DFT results

When a surface O atom (bonded to Ir, and to C of the adsorbate; 0.8 Å above the adsorbate-free surface's top heavy atom) beside reacted CH2 (split into CH (on Ir and O) and H (on Ir)) on (111) surface of iridium with 25% of its fcc hollows occupied by oxygen in a 2×2 superstructure (coverage = 0.98/nm2) is calculated with r²SCAN ΔSCF on r²SCAN+rVV10 geometries (remark: other products may be lower), the Fermi-referenced O 1s XPS binding energy calibrated to a single measured peak is 530.92 eV.
When SOCl2 adsorbed on a bare TiSi2 (C54) (001) slab (coverage 0.64 per nm², reacted: split into S (on Si and Ti), O (on Si and Ti) and 2 × Cl (on Ti), 1 S-O and 2 S-Cl bonds opened) is calculated with r²SCAN+rVV10 (remark: the thin slab distorts; the surface is metastable, as it has a lower form), the Bader charge of the adsorbate, summed over its original atoms is -4.02 e and the work function change upon adsorption is 0.85 eV.
We ran DFT (PBEsol) on HfO2:(Y,Nb) in the polar Pca2₁ phase, on 3.12% and 3.12% of cation sites respectively (zero pressure, single Hf30YNbO64 SQS realization, uniform (no nucleation or domain walls) switching via Pbcm with through-plane O displacement past the cations) (remark: not checked against measurements) and found that its switching barrier Eb is 162.3 meV per formula unit, its E_reversed − E_initial (dopants fixed in place) is 0.4 meV per formula unit and its c-axis spontaneous polarization, half the polarization change on switching is 67.7 μC/cm2.
When lithium at an interstitial site in sapphire (Al2O3) (charge state +1, free-carrier scattering neglected, defect concentration 1 × 10²⁰ cm⁻³, directionally averaged) is calculated with PBEsol (partly with r²SCAN force constants) + T-matrix and Boltzmann transport (remark: the same calculation in r2SCAN missed its lab check on dopants that give free carriers; the defect's scattering is probably a little low), the κL at 200 K is 62.3 W/m·K, the κL at 400 K is 23.6 W/m·K and the κL at 600 K is 15.2 W/m·K.
When a molybdenum substitutional on scandium in ordered Sc0.125Al0.875N (No. 8) (atomically ordered alloy) is calculated with DD-RSH-CAM, the minimum Mo–N interatomic distance in charge state 0 is 2.00 Å, the off-center displacement of Mo (charge state 0) is 0.14 Å, the minimum Mo–N interatomic distance in charge state -1 is 2.06 Å, the off-center displacement of Mo (charge state -1) is 0.14 Å, the minimum Mo–N interatomic distance in charge state -2 is 2.16 Å and the off-center displacement of Mo (charge state -2) is 0.27 Å.
When MoOCl4* → MoCl4* + O* on Mo(321) precovered with 10.8 H/nm² (supercell area of 1.11 nm²) is calculated with r²SCAN+rVV10//rev-vdW-DF2 (remark: the same calculation in rev-vdW-DF2 missed its lab check on clean surfaces' barriers; the barrier may be too high, as the path starts above the reactants' lowest state; the layer rearranges into a higher form than its reference, and a lower one may exist; further bonds break past the saddle), the transition-state energy relative to the gas-phase reactant is -5.42 eV.
When Sc-substituted rutile TiO2 (8-f.u. supercell, 2 Sc_Ti, 1 oxygen vacancy) (0% biaxially strained (110) film, most stable arrangement identified, orthorhombic Imm2, axes as in ideal rutile, taking a ≤ b) is calculated with DFT (PBEsol) (remark: not checked against measurements; for one orientation of the dopants), the lattice parameter a is 4.650 Å, the b lattice parameter is 4.650 Å, the c-axis lattice constant is 3.045 Å, the formula-unit volume is 32.85 Å³ and the greatest deviation of any interaxial angle from 90° is 3.8 °.
We ran r²SCAN+rVV10//rev-vdW-DF2 on C2H2 on Ru(10-11) (remark: the same calculation in rev-vdW-DF2 missed its lab check on binding energies) and found that its harmonic free energy of adsorption at 10 Pa and 200 °C is -2.50 eV, its harmonic free energy of adsorption at 10 Pa and 300 °C is -2.24 eV and its harmonic free energy of adsorption at 10 Pa and 400 °C is -1.99 eV.